Task: estimate the HSE06@PBE result for ordered In0.5Al0.5As (P3m1).
Answer: computed band gap 1.19 eV